Calculated properties

DFT (PBEsol) gives triclinic Cs₂AlGaC₄O₁₂ [P-1] (remark: doubtful: it relaxed to a cell whose proportions differ from the given one's by over 8%) a ΔE_f of -1.87 eV/atom.
r2SCAN meta-GGA gives a (10-10)-oriented surface of β-Cr₂N [P-31m] (12.3 Å thick film) a surface formation energy of 2.60 J m⁻².